First-principles data

We ran PET-OMAD-S (machine-learned potential) on C₆Ta₄TiV in P3̄m1, trigonal and found that its elastic tensor component C44 is 208.0 GPa, its Poisson's ratio ν_H in the Hill approximation is 0.255, its longitudinal wave velocity of the polycrystalline aggregate is 6.575 km s⁻¹, its polycrystalline transverse sound velocity is 3.772 km s⁻¹ and its θ_D from the mean sound velocity is 571.2 K.

We ran MACE-MPA-0 (machine-learned potential) on Mg₃OsSc₂ in P4/mmm, tetragonal and found that its elastic tensor component C44 is 39.15 GPa, its Poisson's ratio ν_H in the Hill approximation is 0.243, its longitudinal wave velocity of the polycrystalline aggregate is 4.505 km s⁻¹, its polycrystalline transverse sound velocity is 2.625 km s⁻¹ and its θ_D from the mean sound velocity is 311.9 K.

When MgHg2Zn2Te5 in I-4m2 is calculated with PET-MAD-S 1.6 (machine-learned potential), the elastic tensor component C44 is 22.54 GPa, the Poisson's ratio ν_H in the Hill approximation is 0.328, the longitudinal wave velocity of the polycrystalline aggregate is 3.192 km s⁻¹, the polycrystalline transverse sound velocity is 1.615 km s⁻¹ and the θ_D from the mean sound velocity is 169.4 K.

We ran DFT (PBEsol) on Fe₄HfPd in F4̄3m, cubic and found that its elastic tensor component C44 is 116.3 GPa, its largest atomic spin magnetic moment is 1.996 μ_B, its Poisson's ratio ν_H in the Hill approximation is 0.280, its longitudinal wave velocity of the polycrystalline aggregate is 5.497 km s⁻¹, its polycrystalline transverse sound velocity is 3.039 km s⁻¹ and its θ_D from the mean sound velocity is 430.1 K.

We ran SevenNet-l3i5 (machine-learned potential) on Hf4N2AsTe in P-6m2 and found that its elastic tensor component C44 is 50.50 GPa, its Poisson's ratio ν_H in the Hill approximation is 0.348, its longitudinal wave velocity of the polycrystalline aggregate is 4.327 km s⁻¹, its polycrystalline transverse sound velocity is 2.090 km s⁻¹ and its θ_D from the mean sound velocity is 276.5 K.

We ran DFT (PBEsol) on AuNiSb in F-43m and found that its elastic tensor component C44 is 20.92 GPa, its direction-averaged Drude plasma frequency is 6.816 eV, its directionally averaged resistivity–mean free path product is 8.523 10⁻¹⁶ Ω m², its Poisson's ratio ν_H in the Hill approximation is 0.416, its longitudinal wave velocity of the polycrystalline aggregate is 3.686 km s⁻¹ and its polycrystalline transverse sound velocity is 1.395 km s⁻¹.

We ran Stillinger-Weber (force field) on ordered ZnS₀.₂₅Se₀.₂₅Te₀.₅ in P4̄2m, tetragonal and found that its elastic tensor component C44 is 37.43 GPa, its Poisson's ratio ν_H in the Hill approximation is 0.324, its longitudinal wave velocity of the polycrystalline aggregate is 4.907 km s⁻¹, its polycrystalline transverse sound velocity is 2.506 km s⁻¹ and its θ_D from the mean sound velocity is 286.2 K.

We ran SOGGA on CaInLiSc in F4̄3m, cubic and found that its elastic tensor component C44 is 41.37 GPa, its Poisson's ratio ν_H in the Hill approximation is 0.229, its longitudinal wave velocity of the polycrystalline aggregate is 4.772 km s⁻¹, its polycrystalline transverse sound velocity is 2.828 km s⁻¹ and its θ_D from the mean sound velocity is 323.6 K.

When ordered NaMgAs₀.₅Sb₀.₅ in P4mm, tetragonal is calculated with PET-MAD-S 1.6 (machine-learned potential), the elastic tensor component C44 is 19.21 GPa, the Poisson's ratio ν_H in the Hill approximation is 0.216, the longitudinal wave velocity of the polycrystalline aggregate is 4.424 km s⁻¹, the polycrystalline transverse sound velocity is 2.661 km s⁻¹ and the θ_D from the mean sound velocity is 300.1 K.

We ran PET-OMat-S (machine-learned potential) on GaScZr in I4mm, tetragonal and found that its elastic tensor component C44 is 72.60 GPa, its Poisson's ratio ν_H in the Hill approximation is 0.316, its longitudinal wave velocity of the polycrystalline aggregate is 4.735 km s⁻¹, its polycrystalline transverse sound velocity is 2.458 km s⁻¹ and its θ_D from the mean sound velocity is 298.1 K.

When CoPt₈ in I4/mmm, tetragonal is calculated with PET-OMat-S (machine-learned potential), the elastic tensor component C44 is 89.04 GPa, the Poisson's ratio ν_H in the Hill approximation is 0.367, the longitudinal wave velocity of the polycrystalline aggregate is 3.990 km s⁻¹, the polycrystalline transverse sound velocity is 1.827 km s⁻¹ and the θ_D from the mean sound velocity is 247.4 K.

When Ta4VN5 in P-6m2 is calculated with SevenNet-l3i5 (machine-learned potential), the elastic tensor component C44 is 36.26 GPa, the Poisson's ratio ν_H in the Hill approximation is 0.370, the longitudinal wave velocity of the polycrystalline aggregate is 5.954 km s⁻¹, the polycrystalline transverse sound velocity is 2.701 km s⁻¹ and the θ_D from the mean sound velocity is 410.8 K.